DFT results

Task: estimate the GGA-PBEsol result for Sr<sub>3</sub>ZrTi<sub>2</sub>O<sub>9</sub> [P4/mmm, no. 123].
Answer: electron effective mass m* 0.61 m0